P_B in c-BN (q = +2, n_def = 1 × 10²⁰ cm⁻³, no scattering by free carriers) was studied in r2SCAN + T-matrix and Boltzmann transport (remark: this method missed its lab check on dopants that give free carriers; the defect's scattering is probably a little low), where its mean phonon scattering rate at 3 THz due solely to defect-induced IFC changes equals 0.011 ns⁻¹, its mean phonon scattering rate at 4 THz due solely to defect-induced IFC changes equals 0.040 ns⁻¹, its mean phonon scattering rate at 6 THz due solely to defect-induced IFC changes equals 0.24 ns⁻¹, its mean phonon scattering rate at 8 THz due solely to defect-induced IFC changes equals 0.81 ns⁻¹, its mean phonon scattering rate at 12 THz due solely to defect-induced IFC changes equals 3.5 ns⁻¹ and its mean phonon scattering rate at 16 THz due solely to defect-induced IFC changes equals 14 ns⁻¹. one Rh atom on a free-standing h-BN sheet, one layer thick, with a 21.8° grain boundary built from 5-7 dislocation cores with B-B bonds was studied in RPBE on r2SCAN+rVV10 geometries (remark: the same calculation in r2SCAN+rVV10 missed its lab check), where its binding energy at the most stable site, relative to the free atom (positive = bound) equals 2.13 eV, its relative energy of the permeation transition state (reference: isolated atom) equals 1.02 eV, its energy at the most stable site relative to an adatom on the pristine sheet equals -1.53 eV and its ΔETS for passing through the sheet (ref. adatom on pristine sheet) equals 1.62 eV. An In atom (bonded to 5 O; 3.43 Å from the defect) at an O vacancy holding two H (charge +2; as one H on metal and a hydroxyl; the missing O was bonded to 2 In and 2 Zn; nearest metals Zn at 1.7 Å, Zn at 1.9 Å, In at 2.9 Å, In at 3.4 Å and Ga at 3.5 Å) in a-InGaZnO4 cooled at a rate of 270 × 10¹² K/s was studied in HSE06 on r2SCAN geometries (remark: such values missed their lab check, which had only other elements; a learned potential made the glass; includes a lasting rearrangement of the glass; the sign means little, as η is near 1), where its ¹¹⁵In quadrupolar coupling constant C_Q equals -237 MHz. Within ωB97M-V//ωB97X-D3(BJ), gaseous Ta(OMe)5 (name: pentamethoxotantalum) (remark: not checked against measurements; the ion is at best metastable) is found to have an adiabatic electron affinity of -0.16 eV and a vertical electron detachment energy of the anion of 0.66 eV. gaseous CHI2⁻ (anion of: diiodomethyl radical) was studied in ωB97M-V//ωB97X-D3(BJ), where its spin multiplicity of the ground state equals 1. CoCp(CO)2 adsorbed on α-cristobalite SiO2(101) with 4.9 single silanols per nm² (undissociated, 0.61 molecules/nm²) was studied in r2SCAN+rVV10, where its net charge of the adsorbed species by Bader partitioning equals 0.07 e and its VL shift upon adsorption equals -0.54 eV. Within RPBE//rev-vdW-DF2, the reaction SiFI3* → SiFI2* + I* on Si-terminated Mo3Si(110) (remark: the barrier may be too low, as DFT didn't follow the whole path) is found to have an Ea from the adsorbed reactant of 0.17 eV and a transition-state energy relative to the gas-phase reactant of -0.62 eV. Within r2SCAN+rVV10, P21/c ZrO2 with 12.5% of the cations replaced by La, charge-balanced by O vacancies at 3.12% site concentration (Zr28La4O62 SQS supercell, one configuration, matched to the polar phase's (001) plane at 0% biaxial strain, own lowest-energy orientation) is found to have an average transverse effective charge Z*T of La of 4.30 e, an average transverse effective charge Z*T of Zr of 5.25 e and an average transverse effective charge Z*T of O of -2.65 e.